DFT results

elemental silicon, Ga_Si–Cᵢ center, charge 0, spin 1/2, about C2v symmetry, nucleus: Si with 1 C at 1.82 Å and 3 Si at 2.33 to 2.46 Å, 1.82 Å from the atom with the most spin, mean of 2 alike by HSE06 hybrid DFT (remark: the isotropic part lacks core polarization) → isotropic ²⁹Si hyperfine coupling a 33.2 MHz, axial ²⁹Si hyperfine coupling b (A∥ = a + 2b) -0.65 MHz
4H-carborundum, Ge_Si–v_C center, 4H polytype, charge -1, spin 1/2, on the hexagonal site of C and the hexagonal site of Si, about C1 symmetry, nucleus: Si with 3 C at 1.89 to 2.00 Å and 1 Si at 2.56 Å, 3.07 Å from the atom with the most spin by PBEsol on HSE06 geometries (remark: the isotropic part lacks core polarization) → isotropic ²⁹Si hyperfine coupling a -51.4 MHz, axial ²⁹Si hyperfine coupling b (A∥ = a + 2b) -4.88 MHz
β-trisilicon tetranitride, Ge_Si–v_N center, charge 0, spin 1/2, on the N site with 3 Si at a mean 1.73 Å, about Cs symmetry, nucleus: Si with 3 N at 1.71 to 1.73 Å, 3.25 Å from the atom with the most spin by r²SCAN on HSE06 geometries (remark: the isotropic part lacks core polarization) → isotropic ²⁹Si hyperfine coupling a -402 MHz, axial ²⁹Si hyperfine coupling b (A∥ = a + 2b) -28.2 MHz
alpha-quartz silicon dioxide, P_O, charge +1, spin 1, about C1 symmetry, nucleus: Si with 3 O at 1.58 to 1.60 Å and 1 P at 2.21 Å, 2.21 Å from the atom with the most spin by DD-PBE0 on HSE06 geometries (remark: the ground state is unsure; the isotropic part lacks core polarization) → isotropic ²⁹Si hyperfine coupling a -5.62 MHz, axial ²⁹Si hyperfine coupling b (A∥ = a + 2b) -2.07 MHz